DFT results

3C-CSi, defect pair of a C-on-Si antisite defect and an O atom occupying a C lattice site (C_{Si}–O_{C}), 3C polytype, charge +1, C3v symmetry, atom: the defect's C, with 3 C as neighbours by r2SCAN -> single-atom (Einstein) wavenumber (stiffest axis, with all other atoms held) 788 cm-1, single-atom (Einstein) wavenumber (middle axis, with all other atoms held) 781 cm-1, single-atom (Einstein) wavenumber (softest axis, with all other atoms held) 496 cm-1